Computed values

* ScTi2Zn3 in P4/mmm: DFT (r2SCAN) mean spins with what they induce (Ti) 0.85 μB